Simulation summary

According to r2SCAN, a free-standing 0.69 nm thick (100) film of Al2Sc (space group Fd-3m) (7 atomic layers, both faces Al-terminated) (remark: the relaxation wasn't fully converged; magnetic here, unlike the bulk, perhaps spuriously; functionals differ widely on its moments) has a highest atom-resolved magnetic moment of 0.28 μB, a minimum local magnetic moment (negative if antiparallel to the largest) of 0.00 μB and a summed site magnetic moments Σm_i per 11-atom cell of 0.74 μB.

According to r2SCAN, a free-standing 0.63 nm diameter [110] nanowire of Ru2Al3 (space group I4/mmm) (10 atoms per repeat, as Al6Ru4) (remark: magnetic here, unlike the bulk, perhaps spuriously) has a highest atom-resolved magnetic moment of 0.47 μB, a minimum local magnetic moment (negative if antiparallel to the largest) of -0.01 μB and a summed site magnetic moments Σm_i per 10-atom cell of 1.84 μB.

At the r2SCAN level, a free-standing 1.29 nm diameter [100] nanowire of Al3Ti (space group I4/mmm) (D022 structure, 32 atoms per repeat, as Al24Ti8) (remark: magnetic here, unlike the bulk, perhaps spuriously) shows a highest atom-resolved magnetic moment of 1.64 μB, a minimum local magnetic moment (negative if antiparallel to the largest) of -0.27 μB and a summed site magnetic moments Σm_i per 32-atom cell of 4.58 μB.